Simulation summary

Formula  Space group  System  Method  Result
lanthanum ferrite  #62  +0.75% biaxial strain in the (010) plane  PET-OMat-S (machine-learned potential)  energy difference ΔE with respect to the unstrained lattice 1.110 meV atom⁻¹; mean in-plane stress (negative in compression) 1.906 GPa
Mg₂ZnO₃  #164  -1% uniaxial strain along [0001]  DFT (PBEsol)  unit-cell edge length a 3.003 Å; cell parameter along the c axis 7.235 Å; mass density 4.760 g/cm3; avg. NN distance r_NN 2.103 Å; shortest O–neighbor distance in the first coordination shell 2.093 Å; longest center-to-vertex distance in the O coordination polyhedron 2.133 Å
orthorhombic perovskite barium titanate  -  +1% biaxial strain in the (001) plane, other dimensions held  DFT (PBE)  avg. NN distance r_NN 2.070 Å; shortest O–neighbor distance in the first coordination shell 1.845 Å; longest center-to-vertex distance in the O coordination polyhedron 2.026 Å
CdInTeSe  #123  +4.5% uniaxial strain along [110]  PBE+D4  V/N 27 Å3/atom